Calculated properties

Task: estimate the r2SCAN+rVV10 result for the band of the twist of CH2 bonded to C and Zn (mixed with the rock of CH3 bonded to C; one mode per cell) at the reacting site after the step Hf-O-H* + ZnEt2 → Hf-O-ZnEt* + C2H6 (earlier: HfCl4 binds at O-H and loses Cl as HCl, then H2O replaces the grafted group's Cl with OH, releasing HCl (three times)) on hydroxylated α-cristobalite SiO₂(101) (single silanols, 4.9 OH/nm²) (in-plane cell area of 1.6 nm²) (remark: such values missed their lab check in r2SCAN+rVV10; the product may have lower forms).
Answer: harmonic normal-mode frequency 1253 cm^-1 and harmonic wavenumber with deuterium substituted for hydrogen 975 cm^-1